{"compound": "an O vacancy near the interface of amorphous HfO2 on monolayer WSe2", "system": "5.2 Å into the amorphous HfO2 from interface 1, at a site bonded to 4 Hf", "method": "HSE06+D3(BJ)", "remark": "one site in one model; a metastable level; this method missed its lab check", "defect level (+1/0) above the valence band edge of monolayer WSe2 [eV]": 1.16, "adiabatic (+1/0) trap level below the monolayer WSe2 conduction band [eV]": 0.59, "+1/0 CTL referenced to the VBM of amorphous HfO2 [eV]": 3.50, "trap depth below the conduction band of amorphous HfO2, +1/0 transition [eV]": 2.05}